Q: What does HSE06 give for NaLi2Sc3N3Cl3 (space group #8) (ε_biax = +1.2% in the (010) plane)?
A: The calculated E_g^dir is 4.835 eV.

Q: What does PBEsol give for TiSn3S4Se4 (space group #12) (uniaxial strain ∥ [001]: +2.4%, transverse dimensions constant) (remark: doubtful: the gap is so narrow that the bands may be crossed or inverted)?
A: The calculated E_g^dir is 0.159 eV.

Q: What does HSE06@PBE give for a sheet of CaCl2 (-3% uniaxial strain in its plane, at right angles to a shortest lattice vector)?
A: The calculated E_g^dir is 7.732 eV.

Task: estimate the LDA result for YGe2SbSe5 (space group P3m1).
Answer: calculated E_g^dir 0.678 eV